Computed values

SnPtS2Te2 (space group No. 44); optPBE-vdW; calculated band gap: 0.0 eV
LaSn, (001) film, about 13 Å thick, with Sr for the outermost La; HSEsol; calculated band gap: 0.0 eV
LaYRuPd(110) surface (space group No. 216), 9.9 Å thick layer; hybrid DFT (HSE06); calculated band gap: 0.0 eV
distrontium diphosphate(110) surface (space group No. 12), 5.7 Å thick layer; HSE12s; calculated band gap: 5.5 eV
plutonium(III) oxybromide(100) surface (space group No. 129), 10.1 Å thick layer; DFT (PBEsol) (remark: doubtful); calculated band gap: 0.0 eV
Ba2MgF6 (space group P-3m1), (10-10) surface, 5.0 Å film; HSE12+SOC; calculated band gap: 6.8 eV
Al2CS(110) surface (space group No. 122), 5.3 Å thick layer; DFT (PBEsol); calculated band gap: 0.9 eV
Ir12Ni3Ru (space group No. 71); N12; calculated band gap: 0.0 eV
BaPbTa15O32 (space group R3); hybrid DFT (HSE06); calculated band gap: 0.0 eV
HfTaSi (space group P4/nmm), (100) surface, 11.3 Å film; rev-vdW-DF2; calculated band gap: 0.0 eV
CoAlCl6 (space group No. 5), atomically thin sheet, 3 ML; HISS; calculated band gap: 4.2 eV
V2MoAu(001) surface (space group No. 129), 12.3 Å thick layer; DFT (PBEsol); calculated band gap: 0.0 eV
RuTlTeO6(11-20) surface (space group No. 149), 7.9 Å thick layer; hybrid DFT (HSE06) (remark: doubtful); calculated band gap: 0.4 eV
MoIr (space group P4/mmm), (110) surface, 5.8 Å film; LDA (VWN); calculated band gap: 0.0 eV [lab value: bulk MoIr (Pmma): band gap = 0 eV (a metal, no gap)]
Sr4Sb2O(100) surface (space group No. 107), 9.9 Å thick layer; hybrid DFT (HSE06); calculated band gap: 0.8 eV
AcScTeO6 (space group P312), (11-20) surface, 5.4 Å film; hybrid DFT (HSE06); calculated band gap: 4.1 eV
LaIrSb (space group P-62m); hybrid DFT (HSE06); calculated band gap: 0.0 eV
ordered In0.2Ga0.8Sb(100) surface (space group No. 82), 19.6 Å thick layer; hybrid DFT (HSE06); calculated band gap: 1.1 eV
Ir2Pt2Ni3 (space group C2/m); DFT (r2SCAN); calculated band gap: 0.0 eV
MgCoNi2N (space group No. 123); vdW-DF2; calculated band gap: 0.0 eV
CsTe (space group No. 55); evGW0@PBEsol; calculated band gap: 2.4 eV
W4ReS9Te (space group No. 8); HSEsol (remark: doubtful); calculated band gap: 0.4 eV
Nb4InC2P(11-20) surface (space group No. 187), 4.8 Å thick layer; HSEsol; calculated band gap: 0.0 eV
ordered Hf0.6Ti0.4S2 (space group No. 12), atomically thin sheet, 2 ML; HSE06+D3(BJ); calculated band gap: 1.3 eV